First-principles data

cubic LiAgZn₂ in Fm-3m, cubic by GGA-PBEsol => total EPC strength λ 0.464, mean free path of electrons at 300 K 12.89 nm
α-hafnium metal, biaxially strained by +0.5% in the (10-10) plane by r2SCAN meta-GGA => total EPC strength λ 0.387, mean free path of electrons at 300 K 5.396 nm; vs lab value: unstrained Hf (P63/mmc): electron–phonon coupling constant = 0.34 (empirical, from tunnelling, Tc and specific heat)
orthorhombic TiMoAgAl in Pmmm, orthorhombic by r2SCAN meta-GGA => total EPC strength λ 0.251, mean free path of electrons at 300 K 9.591 nm
VMoIrRh in Pmmm by r2SCAN meta-GGA => total EPC strength λ 0.710, mean free path of electrons at 300 K 5.452 nm
cubic ordered Ba₀.₇₅Ca₀.₂₅ in Fm-3m, cubic by GGA-PBEsol => total EPC strength λ 0.521, mean free path of electrons at 300 K 3.632 nm
monoclinic YCuAl in C2/m, monoclinic by r2SCAN meta-GGA => total EPC strength λ 0.465, mean free path of electrons at 300 K 4.837 nm
cubic VGe in P2₁3, cubic, at the lattice parameters of TaGe by GGA-PBEsol => total EPC strength λ 0.432, mean free path of electrons at 300 K 3.174 nm
Ba2Cd2In in Immm by r2SCAN meta-GGA => total EPC strength λ 0.932, mean free path of electrons at 300 K 2.329 nm
monoclinic Ta₄CN in C2/m, monoclinic by r2SCAN meta-GGA => total EPC strength λ 0.465, mean free path of electrons at 300 K 7.070 nm
hexagonal VMo₃N₄ in P-6m2, hexagonal, +1.2% [0001]/[1-100] shear strain by GGA-PBEsol => total EPC strength λ 0.655, mean free path of electrons at 300 K 4.906 nm
B20 PtAl by r2SCAN meta-GGA => total EPC strength λ 0.140, mean free path of electrons at 300 K 18.81 nm
orthorhombic TaMo₂ in Cmmm, orthorhombic by r2SCAN meta-GGA => total EPC strength λ 0.241, mean free path of electrons at 300 K 18.64 nm
orthorhombic Zr₂WSi₆ in C222, orthorhombic by r2SCAN meta-GGA => total EPC strength λ 0.279, mean free path of electrons at 300 K 13.25 nm
CaLaN4 in C2 by r2SCAN meta-GGA => total EPC strength λ 0.478, mean free path of electrons at 300 K 5.072 nm
trigonal In₂NAs in P3m1, trigonal, biaxially strained by -1.5% in the (10-10) plane by r2SCAN meta-GGA (remark: doubtful) => total EPC strength λ 0.270, mean free path of electrons at 300 K 10.90 nm
orthorhombic LaPdIn₂Si in Imm2, orthorhombic by r2SCAN meta-GGA => total EPC strength λ 0.362, mean free path of electrons at 300 K 9.050 nm